Calculated properties

Formula  Symmetry  System  Theory  Remark  Result
vapor-phase elimination of atomic H from CF3CH2 to give CF3CH  -  parent molecule: 2,2,2-trifluoroethyl radical  r2SCAN-D4//ωB97X-D3(BJ)  not checked against measurements  bond dissociation energy at 0 K 4.67 eV
an isolated pair of neutral He and Ti atoms  -  lowest electronic state found, head-on collision, by centre-of-mass energy  scalar-relativistic CCSD(T)  not checked against measurements  distance of closest approach at 1000 eV 0.2102 Å; distance of closest approach at 3000 eV 0.1082 Å
gas-phase dissociation SiPh(OMe)2 → Si(OMe)2 + Ph  -  -  B2GP-PLYP-D3(BJ)//ωB97X-D3(BJ)  not checked against measurements  bond dissociation energy at 0 K 2.20 eV
gas-phase dissociative electron attachment e⁻ + GeH3(SiMe3) → GeH3 + SiMe3⁻  -  -  PBE0-D3(BJ)//ωB97X-D3(BJ)  not checked against measurements  thermochemical threshold E_th(0 K) 2.45 eV
zinc blende Si0.5Ge0.5  -  V_Si–V_Ge, an ordered alloy, charge +1, spin 1/2, about Cs symmetry, nucleus: Si with 4 Ge at 2.40 Å, 11.74 Å from the atom with the most spin  hybrid DFT (HSE06)  -  local spin population from Voronoi analysis 0.007 electrons; s-orbital spin population in the atom's PAW sphere 0.001 electrons; p-orbital spin population in the atom's PAW sphere 0.002 electrons
H scission step AlH2(N(CH3)2)* → AlH(N(CH3)2)* + H* on the Al/Ir termination of IrAl(110)  -  -  harmonic transition-state theory on r2SCAN+rVV10//rev-vdW-DF2  the same calculation in rev-vdW-DF2 missed its lab check on barriers  log10 of the reactive sticking coefficient at 300 °C 0.0
Ir  Fm-3m  randomly placed interstitial C atoms, 2.9 per 100 lattice sites, atoms at rest, averaged over directions  r2SCAN + Kubo-Greenwood on PBEsol geometries  not checked against measurements; spin-orbit coupling, which is left out, would probably raise it  residual electrical resistivity 6.2 micro-ohm cm; residual resistivity per unit defect concentration 2.1 μΩ cm per % of sites
α-quartz silicon dioxide  P3221  V_O–F_O, charge +1, atom: Si with 2 O at 1.59 to 1.60 Å, 1 F at 1.83 Å and 1 Si at 2.43 Å, 1.1 Å from the defect  PBEsol ΔSCF on r2SCAN geometries  such values missed their lab check; the frozen core may make Si's shifts 10 to 20% too large  ΔE_B(Si 2p) relative to the perfect crystal 1.44 eV
elementary step Mo(NH)F2* → MoF2* + NH* on the Mo/N termination of β-Mo2N(001)  -  -  harmonic transition-state theory on RPBE//rev-vdW-DF2  -  log10(k_1/s⁻¹), forward step, T = 200 °C -0.3; log10(k_1/s⁻¹), forward step, T = 300 °C 2.1; log10(k_1/s⁻¹), forward step, T = 400 °C 3.8; log10 of the reverse rate coefficient in s⁻¹ per surface site at 300 °C, for unit coverages of the reacting species 5.9
gas-phase electron-impact dissociative ionization e + SbBr2(NH2) → SbBr2⁺ + NH2 + 2e  -  -  PBE0-D3(BJ)//ωB97X-D3(BJ)  not checked against measurements  thermochemical threshold E_th(0 K) 10.80 eV
low-density a-InGaZnO4 (ρ = 5.24 g/cm³)  -  O atom (neighbours Ga at 1.83 Å (which has 4 O), Zn at 1.97 Å (3 O), In at 2.13 Å (5 O); 3.14 Å from the defect) at an O vacancy (charge +1; the missing O was bonded to 1 In, 1 Ga and 1 Zn; nearest metals Ga at 1.5 Å, Zn at 2.0 Å, In at 2.4 Å, Zn at 3.0 Å and In at 3.6 Å)  HSE06 on r2SCAN geometries  a learned potential made the glass; this form is never the stable one in HSE06  s-orbital spin population in the atom's PAW sphere 0.007 electrons; p-orbital spin population in the atom's PAW sphere 0.061 electrons
ruthenium aluminide  Pm-3m  uniaxial tension along [100] superimposed on a constant hydrostatic pressure of 4 GPa, other stress components relaxed, stress and strain relative to the hydrostatic state  DFT (PBEsol)  -  σ_true at 1% tensile strain 2.37 GPa; σ_true at 2.5% tensile strain 5.73 GPa; σ_true at 5% tensile strain 10.8 GPa; σ_true at 7.5% tensile strain 15.3 GPa; σ_true at 10% tensile strain 19.1 GPa; σ_true at 12.5% tensile strain 22.4 GPa